hydroxylated monoclinic ZrO2(-111), with 4.5 bridging OH per nm², reaction O-H* + O-Hf(C5H5)(NMe2)2* → (O)2Hf(C5H5)(NMe2)* + HNMe2 (later ligand exchange; following O-H* + HfCp(NMe2)3 → O-Hf(C5H5)(NMe2)2* + HNMe2; the grafted Hf is bonded to two O of the surface), 1.33 nm² cell by r²SCAN+rVV10 → q_Bader of the reacting O atom at the TS -1.30 e, q_Bader of the reacting H atom at the TS 0.58 e, q_Bader of the reacting Hf atom at the TS 2.47 e, q_Bader of the reacting N atom at the TS -1.22 e
α-cristobalite SiO2(101) with 4.9 Si-H per nm², etch step (*O)3SiH + HF(g) + HF(g) → (*O)3SiF + HF(g) + H2(g) (HF replacing H, with a second HF as the proton's relay), cell area 1.63 nm² by rev-vdW-DF2//r²SCAN+rVV10 (remark: r2SCAN+rVV10 missed its lab check on barriers) → E(TS) − E(adsorbed reactants) 1.39 eV, ΔE_TS vs. isolated reactants 0.69 eV, reverse barrier from the adsorbed products 2.37 eV
AlN in P63mc, hexagonal wurtzite, compressive loading parallel to [10-10], cell otherwise free to deform by r²SCAN → σ_true (compression positive) at compressive strain ε = 0.8% 2.82 GPa, σ_true (compression positive) at compressive strain ε = 2% 7.01 GPa, σ_true (compression positive) at compressive strain ε = 4% 13.9 GPa, σ_true (compression positive) at compressive strain ε = 6% 20.5 GPa, σ_true (compression positive) at compressive strain ε = 8% 26.2 GPa, σ_true (compression positive) at compressive strain ε = 10% 31.0 GPa
the first transition state in the aqueous cleavage of the Si-Ge bond of Si(GeH3)(OH)2-GeH3 (a cluster model of SiGe) by HCl, 3 further explicit waters, etchant at 1 mol/L, its parts already together, direct path with no adduct; at this point: Si-Cl forms and Si-Ge breaks by B3LYP-D4/C-PCM → distance between the central Si and the leaving Ge 3.127 Å, magnitude of the imaginary vibrational frequency 92 cm⁻¹, Si-Cl distance (forming bond) 2.155 Å, angle of the bond being formed to the leaving-group bond 174 °